Simulation summary

DFT-r2SCAN predicts that tetragonal LaAu$_{2}$Sn$_{2}$ in I4/mmm, tetragonal has a states at the Fermi level of 0.31 per eV per atom. DFT-r2SCAN gives orthorhombic Sr$_{2}$YZn$_{4}$Si$_{4}$ in Immm, orthorhombic a states at the Fermi level of 0.35 per eV per atom. DFT-r2SCAN gives cubic La$_{21}$Fe$_{8}$C$_{12}$Bi$_{7}$ in Fm$\bar{3}$m, cubic a states at the Fermi level of 0.47 per eV per atom. DFT-r2SCAN predicts that tetragonal CrCo$_{2}$Pt$_{9}$ in P4/mmm, tetragonal has a states at the Fermi level of 1.08 per eV per atom. DFT-r2SCAN predicts that tetragonal Mg$_{6}$NiRh$_{2}$ in P4$_{2}$/mnm, tetragonal has a states at the Fermi level of 0.49 per eV per atom. DFT-r2SCAN predicts that cubic CuRh$_{5}$Se$_{8}$ in F$\bar{4}$3m, cubic has a states at the Fermi level of 0.46 per eV per atom. DFT-r2SCAN predicts that tetragonal YRhGa$_{6}$ in P4/mmm, tetragonal has a states at the Fermi level of 0.28 per eV per atom. DFT-r2SCAN predicts that Sc6As2TeSe3 in C2/m has a states at the Fermi level of 0.42 per eV per atom. DFT-r2SCAN predicts that monoclinic Y$_{6}$AuP$_{2}$Se$_{3}$ in C2/m, monoclinic has a states at the Fermi level of 0.49 per eV per atom. DFT-r2SCAN gives hexagonal La$_{2}$Ir$_{7}$Al$_{12}$ in P$\bar{6}$, hexagonal a states at the Fermi level of 0.20 per eV per atom. DFT-r2SCAN gives tetragonal Pt$_{4}$CuZn in P4/mmm, tetragonal a states at the Fermi level of 0.62 per eV per atom. DFT-r2SCAN predicts that VFe4Pt5 in P4/mmm has a states at the Fermi level of 0.62 per eV per atom.